Calculated properties

Task: estimate the RPBE//r2SCAN+rVV10 result for the reaction C2H5* → C2H5(g) (desorption of a radical) at a surface As atom on otherwise clean AlAs(001)-c(4×4)β (a neighbouring As bears nothing, the dimer is the middle one of its block, 1.28 nm² cell) (remark: not checked against measurements).
Answer: desorption energy, ΔE_des 0.72 eV